DFT results

- orthorhombic NbRh (Pmma): LAK (remark: not checked against measurements; the lattice has imaginary phonons at 295 K in one or more functionals) areal ballistic conductance for transport normal to the (111) plane 1.02 ×10¹⁵ S/m², direction-averaged specific Sharvin conductance 0.911 ×10¹⁵ S/m²
- tetragonal LaAg2Si2 (I4/mmm), r2SCAN structure: r²SCAN + SOC areal ballistic conductance for transport normal to the (001) plane 0.360 ×10¹⁵ S/m², areal ballistic conductance for transport normal to the (100) plane 0.354 ×10¹⁵ S/m², areal ballistic conductance for transport normal to the (110) plane 0.343 ×10¹⁵ S/m², areal ballistic conductance for transport normal to the (101) plane 0.362 ×10¹⁵ S/m², areal ballistic conductance for transport normal to the (111) plane 0.353 ×10¹⁵ S/m²
- cubic Laves phase NaAu2, r2SCAN structure: DFT-PBEsol areal ballistic conductance for transport normal to the (001) plane 0.487 ×10¹⁵ S/m², areal ballistic conductance for transport normal to the (110) plane 0.487 ×10¹⁵ S/m², areal ballistic conductance for transport normal to the (111) plane 0.461 ×10¹⁵ S/m²
- orthorhombic Ca2Hg (Pnma), r2SCAN structure, axes b < a < c: DFT-r2SCAN areal ballistic conductance for transport normal to the (001) plane 0.249 ×10¹⁵ S/m², areal ballistic conductance for transport normal to the (100) plane 0.263 ×10¹⁵ S/m², areal ballistic conductance for transport normal to the (010) plane 0.437 ×10¹⁵ S/m², areal ballistic conductance for transport normal to the (110) plane 0.402 ×10¹⁵ S/m², areal ballistic conductance for transport normal to the (101) plane 0.262 ×10¹⁵ S/m², areal ballistic conductance for transport normal to the (011) plane 0.412 ×10¹⁵ S/m²
- h-Al2Ti, r2SCAN structure, axes a < c < b: DFT-r2SCAN areal ballistic conductance for transport normal to the (111) plane 0.418 ×10¹⁵ S/m²
- orthorhombic La3Sn5 (Cmcm), r2SCAN structure, axes b < a < c: DFT-PBEsol areal ballistic conductance for transport normal to the (111) plane 0.282 ×10¹⁵ S/m²
- hexagonal Lu2Ni12P7 (P-6), r2SCAN structure: r²SCAN + SOC areal ballistic conductance for transport normal to the (0001) plane 0.415 ×10¹⁵ S/m², areal ballistic conductance for transport normal to the (10-10) plane 0.162 ×10¹⁵ S/m², areal ballistic conductance for transport normal to the (11-20) plane 0.163 ×10¹⁵ S/m², areal ballistic conductance for transport normal to the (10-11) plane 0.383 ×10¹⁵ S/m²
- orthorhombic Sc5Rh2In4 (Pbam), r2SCAN structure, axes c < a < b: DFT-PBEsol areal ballistic conductance for transport normal to the (111) plane 0.408 ×10¹⁵ S/m²